First-principles data

Calculations on Sn(NMe2)4 adsorbed on Ge(100)-(2×1), with one H on each dimer atom (coverage 0.78 per nm², reacted: SnC8H25N4 (with H from the surface, on Ge)) with rev-vdW-DF2//r2SCAN+rVV10 (remark: not checked against measurements; other products may be lower) yield an E_ads for reactive adsorption from the gas phase (negative if exothermic) of -1.41 eV.
With rev-vdW-DF2, we obtain for magnesocene on pristine copper (100) (coverage 0.99 per nm², reacted: split into MgC5H5 (on Cu) and C5H5 (on Cu), 5 Mg-C bonds opened) (remark: the same calculation in r2SCAN+rVV10 missed its lab check; other products may be lower) an E_ads for reactive adsorption from the gas phase (negative if exothermic) of -1.79 eV.
With RPBE, we obtain for clean TiC(100) with adsorbed HBr (coverage 0.82 per nm², reacted: split into Br (on Ti) and H (on C), 1 Br-H bond opened) (remark: the same calculation in r2SCAN+rVV10 missed its lab check; other products may be lower) an E_ads for reactive adsorption from the gas phase (negative if exothermic) of -1.23 eV.
With HSE06-D3//r2SCAN+rVV10, we obtain for HNMe2 adsorbed on α-quartz SiO2(10-10) with 7.6 vicinal silanols per nm² (coverage 0.76 per nm², reacted: C2H8N (with H from the surface, unbound)) (remark: the same calculation in r2SCAN+rVV10 missed its lab check; other products may be lower) an E_ads for reactive adsorption from the gas phase (negative if exothermic) of -1.00 eV.
Calculations on MoF6 on GaN(0001) where each top Ga atom carries either OH (three in four) or H2O (one in four) (coverage 0.95 per nm², reacted: MoOF6 (with O from the surface, on Ga)) with RPBE-D3//r2SCAN+rVV10 (remark: not checked against measurements; the slab has an unscreened polarization field; the surface is metastable, as it has a lower form; other products may be lower) yield an E_ads for reactive adsorption from the gas phase (negative if exothermic) of -1.23 eV.
With HSE06-D3//r2SCAN+rVV10, we obtain for SiH3(NMe2) adsorbed on bare β-Si3N4(10-10) (coverage 0.76 per nm², reacted: split into SiC2H8N (on N) and H (on Si), 1 Si-H bond opened) (remark: not checked against measurements; other products may be lower) an E_ads for reactive adsorption from the gas phase (negative if exothermic) of -4.50 eV.
Calculations on aniline adsorbed on hydroxylated α-Al2O3(0001), with 5.1 terminal OH and 5.1 bridging OH per nm² (coverage 0.73 per nm², reacted: C6H8N (with H from the surface, unbound)) with HSE06-D3//r2SCAN+rVV10 (remark: not checked against measurements; other products may be lower) yield an E_ads for reactive adsorption from the gas phase (negative if exothermic) of -1.80 eV.
With vdW-DF2, we obtain for EtSH adsorbed on bare Ni(100) (coverage 1.04 per nm², reacted: split into C2H5S (on Ni) and H (on Ni), 1 S-H bond opened) (remark: the same calculation in r2SCAN+rVV10 missed its lab check; other products may be lower) an E_ads for reactive adsorption from the gas phase (negative if exothermic) of -2.03 eV.
With RPBE-D3//r2SCAN+rVV10, we obtain for Ta(NtBu)(NEt2)3 adsorbed on hydroxylated rutile SnO2(110), with 4.7 terminal OH and 4.7 bridging OH per nm² (coverage 0.58 per nm², reacted: TaC16H40N4 (with H from the surface, on O)) (remark: not checked against measurements; depends on the slab's thickness; other products may be lower) an E_ads for reactive adsorption from the gas phase (negative if exothermic) of -1.82 eV.
With rev-vdW-DF2//r2SCAN+rVV10, we obtain for NF3 adsorbate on a bare m-HfO2(001) slab (coverage 0.95 per nm², reacted: split into N (on O) and 3 × F (on Hf), 3 F-N bonds opened) (remark: not checked against measurements; the surface is metastable, as it has a lower form; other products may be lower) an E_ads for reactive adsorption from the gas phase (negative if exothermic) of -7.71 eV.
Calculations on H2O2 on H-terminated Si(110), all top-layer Si dangling bonds capped by H (coverage 0.80 per nm², reacted: split into 2 × OH (on Si), 1 O-O bond opened) with HSE06-D3//r2SCAN+rVV10 (remark: not checked against measurements; other products may be lower) yield an E_ads for reactive adsorption from the gas phase (negative if exothermic) of -4.20 eV.
Calculations on SiMe3Cl adsorbed on fluorinated wurtzite ZnO(0001), with 5.6 bridging F per nm² (coverage 0.92 per nm², reacted: split into SiC3H9F (with F from the surface, unbound) and Cl (on Zn), 1 Si-Cl bond opened) with HSE06-D3//r2SCAN+rVV10 (remark: not checked against measurements; the slab has an unscreened polarization field; other products may be lower) yield an E_ads for reactive adsorption from the gas phase (negative if exothermic) of -2.03 eV.
Calculations on WF6 bound to hydroxylated monoclinic ZrO2(001), areal density of bridging OH 7.5/nm² (coverage 0.93 per nm², reacted: split into WOF5 (with O from the surface, on Zr) and F (on Zr), 1 W-F bond opened) with HSE06-D3//r2SCAN+rVV10 (remark: not checked against measurements; other products may be lower) yield an E_ads for reactive adsorption from the gas phase (negative if exothermic) of -2.10 eV.